Calculated properties

With r²SCAN+rVV10, we obtain for Li2GeF6 (lithium hexafluorogermanate) [P4_2/mnm] a static relative permittivity of 6.

Calculations on Rb2GeF6 (rubidium hexafluorogermanate) [P-3m1] with r²SCAN+rVV10 yield a static relative permittivity of 5.

Calculations on K2ZrF6 [C2/c] with r²SCAN+rVV10 yield a static relative permittivity of 8.

Calculations on Na2SnF6 (sodium hexafluorostannate) [P4_2/mnm] with r²SCAN+rVV10 yield a static relative permittivity of 4.